Formula  Case  Functional  Remark  Result
one-layer AgBiP2Se6 sheet adopting the CuInP2S6 structure  relaxed from a polar start, dipole pointing up  GGA-PBEsol  not checked against measurements  valence-band maximum (VBM) vs. vacuum above the slab -5.494 eV; CB edge position vs. top vacuum level -4.085 eV
bilayer of H-MoSeTe (Se-Mo-Te from the bottom) in AbA BaB stacking  sites lettered from the bottom, anions in capitals  rev-vdW-DF2 with spin-orbit coupling  not checked against measurements  VBM energy at K with the top-side vacuum level set to zero -4.327 eV; VBM weight on layer 1 from the bottom 98 %; VBM weight on layer 2 from the bottom 2 %; vacuum-aligned CBM at fractional position 0.58 along Γ→K (top-side vacuum reference) -3.654 eV; layer 1 contribution to the CBM (layers counted from the bottom) 12 %; layer 2 contribution to the CBM (layers counted from the bottom) 88 %
an α-In2Se3-type monolayer of GaInSe2Te (Se-Ga-Te-In-Se from the bottom)  the polar form is the one with its fourfold metal below, in the reversed form with its fourfold metal above, on the polar form's lattice  HSE06 on r2SCAN+rVV10 geometries  not checked against measurements  VB maximum at 0.13 of the Γ-to-M segment (upper vacuum level set to zero) -4.920 eV; vacuum-aligned CBM at the Gamma point (top-side vacuum reference) -4.147 eV
SnSSe/SnS2 van der Waals bilayer in AbC BcA stacking, upper SnSSe layer with Se facing SnS2, S facing vacuum and Sn in between  sites lettered from the bottom, anions in capitals, strained to a common lattice  r2SCAN+rVV10  not checked against measurements  Γ-point valence band edge referenced to the upper vacuum level -6.545 eV; VBM weight on layer 1 from the bottom 0.00 %; VBM weight on layer 2 from the bottom 100 %; vacuum-aligned CBM at M (top-side vacuum reference) -5.632 eV; layer 1 contribution to the CBM (layers counted from the bottom) 74 %; layer 2 contribution to the CBM (layers counted from the bottom) 26 %
parallel bilayer of GaSe-type AlS on GaS in AbbA CaaC stacking  sites lettered from the bottom, anions in capitals, strained to a common lattice  optB86b-vdW  not checked against measurements  valence-band maximum (VBM) vs. vacuum above the slab -6.138 eV; CB edge position vs. top vacuum level -4.290 eV
AP-bilayer GaTe of the GaSe type in AbbA BaaB stacking  sites lettered from the bottom, anions in capitals  rev-vdW-DF2 with spin-orbit coupling  not checked against measurements  VB maximum at 0.13 of the Γ-to-M segment (upper vacuum level set to zero) -5.013 eV; VBM weight on layer 1 from the bottom 50 %; VBM weight on layer 2 from the bottom 50 %; vacuum-aligned CBM at M (top-side vacuum reference) -4.302 eV; layer 1 contribution to the CBM (layers counted from the bottom) 50 %; layer 2 contribution to the CBM (layers counted from the bottom) 50 %
bilayer of α-In2Se3-type Al2Se3 (fourfold side up) on α-In2Se3-type Al2Se3 (fourfold side down) in AbBcA CaBbC stacking  sites lettered from the bottom, anions in capitals  LDA  not checked against measurements  valence-band maximum (VBM) vs. vacuum above the slab -4.773 eV; CB edge position vs. top vacuum level -3.383 eV
180°-twisted heterobilayer of MgBr2 atop SnSe2 with the stacking sequence AbC BaC  sites lettered from the bottom, anions in capitals, strained to a common lattice  rev-vdW-DF2  not checked against measurements  valence-band maximum (VBM) vs. vacuum above the slab -6.021 eV; CB edge position vs. top vacuum level -5.340 eV